Computed values

Calculations on In2AlGaSe4 in C2 with r2SCAN meta-GGA (remark: doubtful: the cell and its end members may not have kept one structure) yield a mixing enthalpy with respect to C2/c InGaSe2 and C2/c InAlSe2 of 1.696 meV atom⁻¹.